Simulation summary

PBEsol+DMFT predicts that the (100) monoclinic Co3Ni8 surface (C2/m, no. 12) (3.8 Å thick) has a largest local d moment surviving at long times in the paramagnet of 1.517 μ_B and a maximum instantaneous local moment of a d shell of 1.829 μ_B. PBEsol+DMFT gives tetragonal Sr2Rh4NiSb3 (P-4m2, no. 115) a largest local d moment surviving at long times in the paramagnet of 0.432 μ_B and a maximum instantaneous local moment of a d shell of 1.155 μ_B.